At the PBE+D3(BJ) level, ZnGeO3 (C2/c) (+1.2% uniaxial strain along [001]) shows a m_e* of 0.29 m_e.

At the PBE level, ordered Ga0.5Al0.5N (P3m1, No. 156) shows a m_e* of 0.23 m_e.

At the PBE level, Pb2SSe (Pmm2) shows a m_e* of 0.13 m_e.

According to PBE+D3, LiCdP (F-43m) (on the lattice of LiZnP) has a m_e* of 0.30 m_e.